* diamond-cubic germanium (space group Fd-3m, No. 227), substitutional vanadium, net charge: -1, unpaired electrons: 2, free-carrier scattering omitted: PBEsol (partly with r2SCAN force constants) + T-matrix and Boltzmann transport (remark: the same calculation in r2SCAN missed its lab check on dopants that give free carriers; leaves out scattering by the defect's spin or reorientation; from a small supercell, whose images affect the defect strongly; the host's gap nearly or wholly closes in this functional) defect concentration giving Δκ_L/κ_L,0 = −10% at 300 K 8.5e+18 per cm³, defect concentration giving Δκ_L/κ_L,0 = −50% at 300 K 1.9e+20 per cm³
* interstitial H in amorphous In-Ga-Zn oxide (In:Ga:Zn = 1:4:1), mean over sites: r²SCAN (remark: a learned potential made the glass; not checked against measurements; the RPA puts such levels lower in energy; some of its traps are shallow in r2SCAN, and may ionise in a larger cell) (+/-) defect level below the bottom of the conduction band -0.57 eV, (+1/-1) charge transition level below the conduction band minimum, after any downhill hop in each charge state -0.58 eV
* the gas-phase dissociative electron attachment e⁻ + GeH2FCl → GeH2Cl⁻ + F: ωB97M-V//ωB97X-D3(BJ) (remark: not checked against measurements) thermochemical threshold at 0 K 3.01 eV
* cubic zinc selenide, interstitial W atom: HSE06 shortest W–Se separation, defect charge +3 2.73 Å, shortest W–Zn separation, defect charge +2 2.60 Å, shortest W–Zn separation, defect charge +1 2.58 Å, shortest W–Zn separation, defect charge 0 2.58 Å
* gas-phase reaction SiMe3(NHMe) → SiHMe3 + HN=CH2: transition-state theory on PBE0-D3(BJ) (remark: not checked against measurements) lg(k∞/s⁻¹) at T = 200 °C -24.3, lg(k∞/s⁻¹) at T = 300 °C -17.9, lg(k∞/s⁻¹) at T = 400 °C -13.4
* self-trapped holes (a peroxide at charge +2) in amorphous In-Zn oxide (In:Zn = 1:3), on atoms within a few Å of an O site at the top of the valence band, originally bonded to Zn at 1.96 Å, Zn at 2.03 Å, In at 2.17 Å, In at 2.18 Å, Fermi level at the conduction band minimum, against the perfect film: HISS (remark: a learned potential made the glass; not checked against measurements, and a related check on crystals missed; a single hole may be bound too weakly; one site in one model; a lower form of another sort isn't counted) defect formation energy E^f[X^q] for q = +1 2.12 eV
* a-Si₃N₄ slab terminated by NH₂ (4.3 nm⁻²) and NH (4.3 nm⁻²), reaction Ru(dmbd)(CO)3 → Ru(dmbd)(CO)2* + CO (Ru(dmbd)(CO)3 = tricarbonyl(2,3-dimethylbutadiene)ruthenium) at a full inhibitor layer of acetic acid (bound by AcOH + NH2* → C2H3O2* + NH3; 4.3 per nm²), less one molecule per cell,, 1.16 nm² surface unit cell: HSE06-D3(BJ)//r2SCAN+rVV10 (remark: not checked against measurements; its edge-sharing tetrahedra may be unusually reactive; one patch of a glass that a learned potential made; the slab has a lower form) reaction energy with the products still adsorbed, referenced to the separated reactants 0.48 eV
* gaseous IrCp(CO)(py), name: carbonyl(cyclopentadienyl)(pyridine)iridium: binary-encounter-Bethe (BEB) theory on Hartree-Fock orbitals with an ωB97M-V threshold (remark: not checked against measurements; Hartree-Fock's electronic state may differ from DFT's) total electron impact ionisation cross-section at 8 eV 0.751 Å², total electron impact ionisation cross-section at 10 eV 1.78 Å², total electron impact ionisation cross-section at 12 eV 3.68 Å², total electron impact ionisation cross-section at 15 eV 6.73 Å², total electron impact ionisation cross-section at 20 eV 12.7 Å², total electron impact ionisation cross-section at 30 eV 22.2 Å²
* pristine W(110), reaction HfCp(NMe2)3 → Hf(C5H5)(NMe2)2* + NMe2* (HfCp(NMe2)3 = (cyclopentadienyl)tris(dimethylamido)hafnium) at a full inhibitor layer of butylamine (bound by BuNH2 → C4H10N* + ½ H2; 6.1 per nm²), less one molecule per cell,, 1.48 nm² surface unit cell: rev-vdW-DF2//r2SCAN+rVV10 (remark: not checked against measurements; from a constrained structure, not a true saddle) transition-state energy relative to the separated reactants 7.15 eV, activation energy from the adsorbed state 7.78 eV, inhibitor-induced shift in transition-state energy (inhibited minus uninhibited surface, each at its best site) 9.53 eV
* ScF3(100) at its fivefold site, reaction ScCl* + F* + SiCl4(g) → ScCl2* + SiFCl3(g) at a top Sc atom (originally bonded to 5 F), 1.62 nm² cell: ωB97M-V//r2SCAN+rVV10 (remark: not checked against measurements; a state may be metastable) ligand-uptake reaction energy -0.23 eV
* reaction 2 Co(acac)2(g) + 1/2 Si2Cl6(g) + 31/2 H2(g) → Co2Si(s) + 10 C2H4(g) + 3 HCl(g) + 8 H2O(g), acac: acetylacetonate: r2SCAN+rVV10//rev-vdW-DF2 (remark: this method missed its lab check, putting depositions too far uphill) electronic energy of reaction 2.64 eV, thermodynamic driving force as ΔG of reaction at 200 °C, each gas at 1 bar 0.13 eV, thermodynamic driving force as ΔG of reaction at 300 °C, each gas at 1 bar -0.74 eV, thermodynamic driving force as ΔG of reaction at 400 °C, each gas at 1 bar -1.55 eV
* Si3Ge (P-4m2) with Bi on 4.17% of the Si sites (1.5×10²¹ cm⁻³), ordered alloy, periodic array of neutral dopants, site beside 2 Si and 2 Ge, at the undoped r2SCAN lattice, site symmetry mm2, no spin-orbit coupling: TASK on r2SCAN geometries (remark: the same calculation in HSE06 missed its lab check; another form is close in energy, and other methods may prefer it) Drude effective mass of the dopant-free host with as many conduction electrons, modelled with rigid bands 0.453 m_0, rigid-band unscreened plasma energy of the pristine host at equal electron density 2.14 eV